H-terminated Si(111) (one H per surface Si atom), etch step (*Si)3Si(OCH3) + HF(g) → (*Si)2SiF(OCH3) + *SiH (HF breaking the Si-Si back bond), 1.15 nm² surface cell
functional: transition-state theory on rev-vdW-DF2//r2SCAN+rVV10
remark: r2SCAN+rVV10 missed its lab check on barriers
log10 of the rate of crossing the barrier in s⁻¹ (from the gas at 1 Torr, per free site, 25 °C): -19.4
log10 of the rate of crossing the barrier in s⁻¹ (from the gas at 1 Torr, per free site, 250 °C): -9.9
log10 of the rate of crossing the barrier in s⁻¹ (from the gas at 1 Torr, per free site, 600 °C): -4.6
log10 of the rate constant of crossing the barrier in s⁻¹ (from the adsorbed state, 25 °C): -16.4
log10 of the rate constant of crossing the barrier in s⁻¹ (from the adsorbed state, 250 °C): -4.0
log10 of the rate constant of crossing the barrier in s⁻¹ (from the adsorbed state, 600 °C): 2.6

α-cristobalite SiO2(101) surface with a single-silanol density of 4.9 nm⁻², reaction O-Zr(NMe2)3* + NH2 → O-Zr(NMe2)2(NMeCH2)* + NH3 (hydrogen abstraction by a radical; following O-H* + Zr(NMe2)4 → O-Zr(NMe2)3* + HNMe2; the grafted Zr is bonded to one O and one OH of the surface), 1.63 nm² surface cell
functional: transition-state theory on ωB97M-V//r2SCAN+rVV10
remark: not checked against measurements; a lower path may exist; depends on whether the radical takes a hydrogen bond; the starting surface has a lower form
log10 of the rate of crossing the barrier in s⁻¹ (from the gas at 1 Torr, per free site, 100 °C): 1.6
log10 of the rate of crossing the barrier in s⁻¹ (from the gas at 1 Torr, per free site, 200 °C): 2.0
log10 of the rate of crossing the barrier in s⁻¹ (from the gas at 1 Torr, per free site, 300 °C): 2.4
log10 of the rate of crossing the barrier in s⁻¹ (from the gas at 1 Torr, per free site, 400 °C): 2.6

NH2/NH-terminated β-Si3N4(0001) (6.0 and 6.0 nm⁻², respectively), reaction N-H* + InCp → N-In* + CpH (first ligand exchange), 1.50 nm² supercell
functional: transition-state theory on HSE06-D3(BJ)//r2SCAN+rVV10 with a ωB97M-V cluster correction
remark: r2SCAN+rVV10 missed its lab check on barriers
log10 of the rate of crossing the barrier in s⁻¹ (from the gas at 1 Torr, per free site, 100 °C): -9.2
log10 of the rate of crossing the barrier in s⁻¹ (from the gas at 1 Torr, per free site, 200 °C): -7.0
log10 of the rate of crossing the barrier in s⁻¹ (from the gas at 1 Torr, per free site, 300 °C): -5.6
log10 of the rate of crossing the barrier in s⁻¹ (from the gas at 1 Torr, per free site, 400 °C): -4.5
log10 of the rate constant of crossing the barrier in s⁻¹ (from the adsorbed state, 100 °C): -4.3
log10 of the rate constant of crossing the barrier in s⁻¹ (from the adsorbed state, 200 °C): -0.9

hydrogen-passivated (2×1) reconstruction of the germanium (001) surface, outside the reaction site, reaction SiH2Cl2(g) → SiH2Cl* + Cl* (dissociative adsorption; SiH2Cl goes to the Ge atom and Cl to the Sn atom) at neighbouring atoms of two dimers in one row (bare Ge and bare Sn), 2.56 nm² surface cell
functional: transition-state theory on HSE06-D3(BJ)//r2SCAN+rVV10 with a ωB97M-V cluster correction
remark: r2SCAN+rVV10 missed its lab check on barriers
log10 of the rate of crossing the barrier in s⁻¹ (from the gas at 1 Torr, per free site, 300 °C): 1.0
log10 of the rate of crossing the barrier in s⁻¹ (from the gas at 1 Torr, per free site, 400 °C): 1.1
log10 of the rate of crossing the barrier in s⁻¹ (from the gas at 1 Torr, per free site, 500 °C): 1.1
log10 of the rate constant of crossing the barrier in s⁻¹ (from the adsorbed state, 300 °C): 6.6
log10 of the rate constant of crossing the barrier in s⁻¹ (from the adsorbed state, 400 °C): 7.4
log10 of the rate constant of crossing the barrier in s⁻¹ (from the adsorbed state, 500 °C): 8.0